{"formula": "barium lanthanum sulfide (Ba4LaS5)", "sg": "I4/m, No. 87", "xc": "r²SCAN+rVV10", "mean atoms-in-molecules (AIM) basin volume for Ba [Å³]": 27.5, "mean atoms-in-molecules (AIM) basin volume for La [Å³]": 23.4, "mean atoms-in-molecules (AIM) basin volume for S [Å³]": 34.7}
{"formula": "cadmium rhenium fluoride (CdReF6)", "sg": "R-3, No. 148", "xc": "DFT-HSE06", "calculated energy band gap [eV]": 4.0}